Simulation summary

RPBE//r2SCAN+rVV10 predicts that the removal of one surface atom as NiF2(g) on (010)-oriented NiSi (Pnma axes, b shortest) with 3.5 fluorine atoms per square nanometer adsorbed on its previously bare surface (1.13 nm² cell) (remark: not checked against measurements; an upper bound; the starting surface has a lower form) has a removal energy (at the easiest site found, with any ligands taken from the surface) of 5.88 eV.
r2SCAN+rVV10 gives the reaction Si-CH3 + H2O → Si-OH + CH4 of one molecule with one Si-CH3 bond in methylated silica glass (SiCOH) with three Si atoms for every two methyl groups (simulation cell Si₂₇C₁₈O₄₅H₅₄) (at one 1.84 Å bond picked for a low product, with the attacked Si bonded to 3 O and 1 C, and the leaving C to 3 H and 1 Si at angles of 107°, 112° and 113° to the bond) (remark: this method missed its lab check on reaction energies; the glass is a bond-switching model) a free energy of reaction (each gas at 1 bar, with the by-product removed to the gas, 25 °C) of -1.31 eV, a free energy of reaction (each gas at 1 bar, with the by-product removed to the gas, 400 °C) of -1.27 eV and a free energy of reaction (each gas at 1 bar, with the by-product removed to the gas, 900 °C) of -1.19 eV.
RPBE on rescaled r2SCAN geometries predicts that a free-standing 1.27 nm thick (10-10) film of TaN (P-6m2) (10 atomic layers, unlike faces with the top one Ta-terminated) (remark: not checked against measurements) has an excess energy over the bulk crystal (0 K) of 0.269 eV/atom and an excess energy per nominal surface area (0 K) of 2.50 J/m².
LAK on r2SCAN geometries predicts that an O atom (bonded to 2 In and 1 Ga; 3.25 Å from the defect) at an O vacancy (charge 0; the missing O was bonded to 2 In, 1 Ga and 1 Zn; nearest metals Ga at 1.4 Å, In at 2.0 Å, Zn at 2.5 Å, In at 2.7 Å and Zn at 3.2 Å) in InGaZnO₄ with an amorphous structure (remark: such values missed their lab check; a learned potential made the glass) has a quadrupole coupling C_Q of ¹⁷O of 5.51 MHz.
transition-state theory on optB88-vdW//r2SCAN+rVV10 gives the reaction WCl5 → WCl4* + Cl* at a full inhibitor layer of bis(dimethylamino)dimethylsilane (bound by SiMe2(NMe2)2 → SiC4H12N* + C2H6N*; 1.3 per nm²) on clean W(110) surface (1.48 nm² cell, gas at 10 Pa) (remark: not checked against measurements; from a constrained structure, not a true saddle; the adsorbed precursor is ionized, so this holds only at about one per cell; the rate leaves out the wait in a deeper state, so may be far too fast; the top may be a constrained point on the way into the layer; with estimated vibrations) a Arrhenius activation energy of the reaction from the adsorbed state (400 °C) of 0.41 eV and a log10 of the rate constant of the reaction from the adsorbed state in s⁻¹ (400 °C) of 9.9.
PBEsol on rescaled r2SCAN geometries predicts that a freestanding [100]-oriented nanowire, 0.81 nm in diameter, of RuSi (Pm-3m) (12 atoms per repeat, as Ru6Si6) (remark: not checked against measurements) has an excess energy over the bulk crystal (0 K) of 0.975 eV/atom and an excess energy per nominal surface area (0 K) of 2.55 J/m².
RPBE ΔSCF on r2SCAN+rVV10 geometries predicts that a Cl atom (bonded to 3 Ru of the surface; one of 2 alike) of the adsorbed product of the step MoCl4* → MoCl3* + Cl* (earlier: MoCl5 dissociates at its bond to Cl) on clean Ru(0001) surface (coverage 0.99 per nm²) (remark: its lab check passed, but had no case like this; the product may have lower forms) has a core-level Cl 2p3/2 binding energy (from the Fermi level, calibrated to one measured line) of 198.81 eV.
rev-vdW-DF2 gives the Cl-transfer step from adsorbed AlCl₃ to the Ir(111) surface, AlCl₃* → AlCl₂* + Cl* a Al-Cl distance in the transition state (breaking bond) of 2.67 Å, a magnitude of the transition state's imaginary frequency (rigid slab) of 106 cm-1, a net Bader charge on the adsorbate in the transition state of 0.39 e and a zero-point correction to the forward barrier of -0.02 eV.